Simulation summary

the aqueous half-reaction [AsO(OH)3] + 2 H⁺ + 2 e⁻ ⇌ [As(OH)3] + H2O was studied in r2SCAN-D4/SMD//B3LYP-D4 with 12 explicit outer waters (remark: the method's mean absolute error on like measurements is 0.30 V; a structure keeps a stray imaginary mode), where its standard potential E° vs. SHE equals 0.35 V.
Within r2SCAN-D4/SMD//B3LYP-D4 with 12 explicit outer waters, the aqueous half-reaction [Ru(H2PO4)(H2O)5]²⁺ + e⁻ ⇌ [Ru(H2PO4)(H2O)5]⁺ (ligand, in any protonation state: phosphate) (remark: the method's mean absolute error on like measurements is 0.30 V) is found to have a standard potential E° vs. SHE of -0.46 V.